When Ga3AlGe4O14 (space group P1) is calculated with DFT (PBEsol), the mean electron effective mass is 0.32 electron masses.
When Ni6W7(10-11) surface (space group R-3m) (d_slab = 12.2 Å) is calculated with DFT (PBEsol), the surface energy is 3.31 J/m².